PBEsol predicts that the defect of charge −1 in silicon comprising 1 added C, 1 added N, 2 added H and 1 missing Si (geometry 735750) has an E − E_initial of -1.41 eV.